DFT results

crystal	symmetry	system	method	remark	result
2H-MoS2	#194	Co substituting for Mo (Co_{Mo}), 1 in 8	rVV10	doubtful: the moment doesn't fit the electron count, so bands are partly filled on this k-mesh	net magnetic moment of the simulation cell (spin only) 2.16 Bohr magnetons; highest spin moment of any atom 1.365 Bohr magnetons
AgKCO3	#73	F substituting for O (F_{O}) (4-fold site), 1 in 12	DFT-PBEsol	doubtful: the moment doesn't fit the electron count, so bands are partly filled on this k-mesh	net magnetic moment of the simulation cell (spin only) 0.646 Bohr magnetons; highest spin moment of any atom 0.054 Bohr magnetons
InGaN2	Cc	neutral In vacancy (site 1 of 2), 32-atom cell	DFT-PBEsol	-	net magnetic moment of the simulation cell (spin only) 2.992 Bohr magnetons; highest spin moment of any atom 0.512 Bohr magnetons
IrAg2F6	#162	Pb substituting for Ag (Pb_{Ag}), 16.7% Pb	DFT-HSE06	-	net magnetic moment of the simulation cell (spin only) 2 Bohr magnetons; highest spin moment of any atom 0.416 Bohr magnetons
TiCuO3	#2	neutral missing Ti atom (v_{Ti}), 30-atom cell	mBEEF	-	net magnetic moment of the simulation cell (spin only) 0.000 Bohr magnetons; highest spin moment of any atom 0.639 Bohr magnetons
VCsI3	#194	neutral vanadium interstitial, 30-atom cell	DFT-r2SCAN	not the ground state	net magnetic moment of the simulation cell (spin only) 17 Bohr magnetons
wurtz-stannite CdAg2SiS4	-	W substituting for Cd (W_{Cd}), 1 in 4	BEEF-vdW	-	net magnetic moment of the simulation cell (spin only) 1.925 Bohr magnetons; highest spin moment of any atom 1.116 Bohr magnetons
ReKO4	#15	Sr substituting for K (Sr_{K}), 1 in 4	DFT (LDA)	doubtful	net magnetic moment of the simulation cell (spin only) 0.058 Bohr magnetons; highest spin moment of any atom 0.059 Bohr magnetons
chalcopyrite SnZnAs2	#122	Mo substituting for Sn (Mo_{Sn}), 1 in 8	DFT-PBEsol	-	net magnetic moment of the simulation cell (spin only) 1.957 Bohr magnetons; highest spin moment of any atom 1.162 Bohr magnetons
Sc2LuYO6	#146	neutral missing Lu atom (v_{Lu}), 40-atom cell	DFT-r2SCAN	-	net magnetic moment of the simulation cell (spin only) 3 Bohr magnetons; highest spin moment of any atom 0.642 Bohr magnetons
IrTiLiSi	#216	neutral missing Si atom (v_{Si}), 64-atom cell	DFT-PBEsol	-	net magnetic moment of the simulation cell (spin only) 2 Bohr magnetons; highest spin moment of any atom 0.131 Bohr magnetons
In2CuSe3Cl	#1	neutral missing Cl atom (v_{Cl}), 35-atom cell	DFT-PBEsol	doubtful	net magnetic moment of the simulation cell (spin only) 0.490 Bohr magnetons; highest spin moment of any atom 0.070 Bohr magnetons
CoSc7Br12	#148	Hf substituting for Sc (Hf_{Sc}) (next to 5 Br and 1 Co), 14.3% Hf	SCAN	-	net magnetic moment of the simulation cell (spin only) 1 Bohr magnetons; highest spin moment of any atom 0.538 Bohr magnetons
Ga4CaO7	#15	C substituting for O (C_{O}) (site 2 of 4), 3.57% C	DFT-PBEsol	-	net magnetic moment of the simulation cell (spin only) 2 Bohr magnetons; highest spin moment of any atom 1.042 Bohr magnetons
Pt2SnZrS8	#156	neutral Li in an interstitial position (Li_{i}), 36-atom cell	rev-vdW-DF2	doubtful	net magnetic moment of the simulation cell (spin only) 0.236 Bohr magnetons; highest spin moment of any atom 0.033 Bohr magnetons
CaC2N2S2	#15	Y substituting for Ca (Y_{Ca}), 12.5% Y	DFT-r2SCAN	-	net magnetic moment of the simulation cell (spin only) 1 Bohr magnetons; highest spin moment of any atom 0.178 Bohr magnetons
CaSeO4	Cmce	F substituting for O (site 1 of 3), 1 in 16	optB88-vdW	-	net magnetic moment of the simulation cell (spin only) 1 Bohr magnetons; highest spin moment of any atom 0.255 Bohr magnetons
MoO3-II	#11	In substituting for Mo (In_{Mo}), 1 in 8	rVV10	-	net magnetic moment of the simulation cell (spin only) 3 Bohr magnetons; highest spin moment of any atom 1.334 Bohr magnetons
AgAlSSe	I212121	Zn substituting for Al, 1 in 8	r2SCAN+rVV10	doubtful: the moment doesn't fit the electron count, so bands are partly filled on this k-mesh	net magnetic moment of the simulation cell (spin only) 0.711 Bohr magnetons; highest spin moment of any atom 0.079 Bohr magnetons
WSTe	#187	neutral H in an interstitial position (H_{i}), 24-atom cell	r2SCAN+D3(BJ)	doubtful: the moment doesn't fit the electron count, so bands are partly filled on this k-mesh	net magnetic moment of the simulation cell (spin only) 0.616 Bohr magnetons; highest spin moment of any atom 0.090 Bohr magnetons
SiO2	#182	Na substituting for Si (Na_{Si}), 1 in 12	DFT-HSE06	-	net magnetic moment of the simulation cell (spin only) 3 Bohr magnetons; highest spin moment of any atom 0.712 Bohr magnetons
OsO2Cl2	-	I substituting for Cl (I_{Cl}) in a sheet, 1 in 8	DFT-PBEsol	doubtful	net magnetic moment of the simulation cell (spin only) 1.814 Bohr magnetons; highest spin moment of any atom 0.329 Bohr magnetons
PtHfS3Se	-	P substituting for Se (P_{Se}) in a sheet, 16.7% P	DFT-r2SCAN	-	net magnetic moment of the simulation cell (spin only) 1 Bohr magnetons; highest spin moment of any atom 0.413 Bohr magnetons
NbAlMg4O8	#216	neutral missing Al atom (v_{Al}), 56-atom cell	DFT-r2SCAN	-	net magnetic moment of the simulation cell (spin only) 3 Bohr magnetons; highest spin moment of any atom 0.607 Bohr magnetons
rhombohedral perovskite GaLaO3	-	Eu substituting for La (Eu_{La}), 12.5% Eu	DFT-PBEsol	-	net magnetic moment of the simulation cell (spin only) 6 Bohr magnetons; highest spin moment of any atom 6.116 Bohr magnetons
WNiO4	#12	Sb substituting for Ni (Sb_{Ni}) (site 2 of 2), 1 in 4	PBEsol+SOC	-	net magnetic moment of the simulation cell (spin only) 4.991 Bohr magnetons; highest spin moment of any atom 1.434 Bohr magnetons; largest magnitude of the atomic orbital moment μ_L 0.179 Bohr magnetons
Nb2MoSe4Te2	P3m1	Ta substituting for Nb (site 2 of 2), 25% Ta	HSE12s	doubtful: the cells may be in different spin or electronic states, so their differences needn't come from the stated change	net magnetic moment of the simulation cell (spin only) 1.978 Bohr magnetons; highest spin moment of any atom 0.756 Bohr magnetons
MgHgZn2S4	R3m	I substituting for S (next to 1 Hg and 3 Mg), 1 in 16	DFT-PBEsol	doubtful	net magnetic moment of the simulation cell (spin only) 0.281 Bohr magnetons; highest spin moment of any atom 0.025 Bohr magnetons
VZrAt6	#162	neutral Zr interstitial (Zr_{i}), 24-atom cell	DFT-PBEsol	doubtful: the moment doesn't fit the electron count, so bands are partly filled on this k-mesh	net magnetic moment of the simulation cell (spin only) 10 Bohr magnetons; highest spin moment of any atom 2.308 Bohr magnetons
CaSr2NAs	#74	C substituting for As (C_{As}), 1 in 6	DFT (LDA)	-	net magnetic moment of the simulation cell (spin only) 0.926 Bohr magnetons; highest spin moment of any atom 0.285 Bohr magnetons
VScO4	#15	Ir substituting for vanadium (Ir_{V}), 1 in 4	DFT-PBEsol	doubtful: it relaxed to a cell whose proportions differ from the given one's by over 8%	net magnetic moment of the simulation cell (spin only) 2 Bohr magnetons; highest spin moment of any atom 0.725 Bohr magnetons
RuLaBa2O6	#2	Br substituting for Ru (Br_{Ru}), 1 in 4	DFT-r2SCAN	not the ground state	net magnetic moment of the simulation cell (spin only) 9 Bohr magnetons; highest spin moment of any atom 1.819 Bohr magnetons